Simulation summary

Compound	Space group	Method	Formation energy [eV/atom]
Ge₃LaRu₆Si	P6̄m2, hexagonal	r²SCAN	-0.42
Hg₆NaTl	P4/mmm, tetragonal	r²SCAN	-0.12
Ga₅Ti₂	P4/mbm, tetragonal	r²SCAN	-0.41
La₃O₈PuRb₄	R3̄m, rhombohedral	r2SCAN+U	-2.86
Al₄Ga₃Zn₄	Amm2, orthorhombic	r²SCAN	0.10
In₂Mg₂S₅	R3m, rhombohedral	r2SCAN+rVV10	-1.08
InMgTe₂	R3̄m, rhombohedral	r2SCAN+rVV10	-0.66
Sc6C2OS3	C2/m	r²SCAN	-1.95